Computed values

compound & symmetry & functional & result \\
\hline
ordered Mg$_{0.75}$Cd$_{0.25}$Ge$_{0.5}$Si$_{0.5}$N$_2$ & P1, triclinic & PBE & hole effective mass (harmonic mean over directions) 1.208 m0 \\
TaSSe & P$\bar{6}$m2, hexagonal & PBE+D3(BJ) & volume 20.1 Å³ per atom \\